{"compound": "sulvanite-type Cu3TaTe4", "system": "H in an interstitial position (H_i)", "method": "r2SCAN+rVV10, against HSE06's band edges", "donor transition level below the conduction band minimum [eV]": 1.24, "acceptor ionization energy [eV]": 0.91, "distance of the deepest charge transition level from the closer band edge [eV]": 0.80, "formation energy of interstitial H⁺ with the Fermi level at the valence band maximum [eV]": 1.29}
{"compound": "PbCrO4", "space_group": "I41/amd", "system": "K on Pb's site", "method": "r2SCAN, against HSE06's band edges", "donor transition level below the conduction band minimum [eV]": 2.74, "acceptor ionization energy [eV]": 0.25, "distance of the deepest charge transition level from the closer band edge [eV]": 0.25}